Computed values

| compound | space group | case | functional | remark | calculated band gap [eV] | observed |
|---|---|---|---|---|---|---|
| chalcopyrite silver gallium telluride | - | [100], [001] shear strain component = +2.4% | WC | - | 0.21 | unstrained AgGaTe2 (chalcopyrite, I-42d): band gap 1.32 eV (300 K) |
| silver bismuth tungstate | No. 82 | - | DD-r2SCANH+SOC | - | 3.79 | - |
| Al<sub>5</sub>As<sub>2</sub>Sb<sub>3</sub> | No. 160 | - | GW (G₀W₀@HSE06) | - | 1.68 | - |
| Sr2AsCl | R-3m | - | HSE06 | - | 2.04 | - |
| BaRuIn<sub>3</sub> intermetallic | No. 221 | - | HSE06 | - | 0.00 | - |
| Zn<sub>4</sub>STe<sub>3</sub> | No. 156 | - | HSE06 | - | 1.36 | - |
| HfZrCo2Zn | C2 | - | BEEF-vdW | - | 0.00 | - |
| Ti3SSe3Te2 | P3m1 | - | HSE12s+SOC | - | 0.00 | - |
| stannite copper cadmium tin sulfide | No. 121 | +1.2% strain applied along the [100] axis | PBEsol | - | 0.00 | unstrained Cu2CdSnS4 (tetragonal, I-42m): band gap 1.4 eV |
| Ti<sub>2</sub>Si<sub>2</sub>TeSe | No. 99 | - | r2SCAN-L | doubtful: it relaxed to a cell whose proportions differ from the given one's by over 8% | 0.00 | - |
| TaW<sub>3</sub>Mo<sub>4</sub> intermetallic | No. 47 | - | HISS | - | 0.00 | - |
| rhombohedral perovskite potassium niobate | - | -1% isotropic strain within the (11-20) plane | GW (G₀W₀@HSE06) | - | 3.90 | - |
| strontium calcium oxide Sr<sub>5</sub>CaO<sub>6</sub> | No. 12 | - | r2SCAN | - | 3.83 | - |
| SiO2 | Ibam | -3.6% biaxial strain in the (010) plane | HISS | - | 8.86 | unstrained SiO2 (amorphous, fused silica): band gap 9.0 eV (298 K) |
| Li3As | Pm-3n | on the lattice of Li3P | M06-HF | - | 5.68 | - |
| CuCo2Al3 | P4/mmm | on the lattice of AgCo2Al3 | HSE06 | - | 0.00 | - |